CH<sub>3</sub>CH<sub>2</sub>OH* dissociation into CH<sub>3</sub>CH<sub>2</sub>O* + H* on the Rh(111) surface at an acac coverage of 1.9 nm⁻² (1.57 nm² cell, acac: acetylacetonate) was studied in r2SCAN+rVV10//rev-vdW-DF2 (remark: the same calculation in rev-vdW-DF2 missed its lab check on clean surfaces' barriers; the barrier may be too high, as the path starts above the reactants' lowest state; the slab's lower magnetic state isn't used; the clean surface's cell may differ in width), where its transition-state energy relative to that on the clean surface, both referenced to the gas phase equals 0.04 eV.
SiH(CH<sub>3</sub>)<sub>3</sub>(a) → SiH(CH<sub>3</sub>)<sub>2</sub>(a) + CH<sub>3</sub>(a) on bromine-precovered molybdenum (110) at 5.3 Br nm⁻² (1.12 nm² cell) was studied in r2SCAN+rVV10//rev-vdW-DF2 (remark: the same calculation in rev-vdW-DF2 missed its lab check on clean surfaces' barriers; the layer rearranges into a higher form than its reference, and a lower one may exist; only an estimate, as no saddle converged; it binds differently on the clean surface), where its transition-state energy relative to that on the clean surface, both referenced to the gas phase equals -0.01 eV.